DFT results

formula  space group  theory  result
Ga₄CdO₇  C2/c  r2SCAN meta-GGA  theoretical band gap Eg 2.6 eV
Ga₄AlNP₄  P1  DFT (PBEsol)  V/N 18 A^3/atom